HSE06 (partly with r2SCAN force constants) + T-matrix and Boltzmann transport gives As in an interstitial position (Asᵢ) in 3C-SiC (defect charge +1, spin moment 2 μ_B, concentration 1·10²⁰ cm⁻³, neglecting scattering by free electrons and holes) (remark: the same calculation in r2SCAN missed its lab check on dopants that give free carriers; the defect's scattering is probably a little low; leaves out scattering by the defect's spin or reorientation; may not be converged in the phonon mesh; rough, as a distortion around the defect is nearly unstable) a 300 K lattice thermal conductivity with phonon MFPs boundary-limited to 20 nm of 25.5 W m⁻¹ K⁻¹, a 300 K lattice thermal conductivity with phonon MFPs boundary-limited to 100 nm of 47.3 W m⁻¹ K⁻¹ and a 300 K lattice thermal conductivity with phonon MFPs boundary-limited to 1000 nm of 68.8 W m⁻¹ K⁻¹.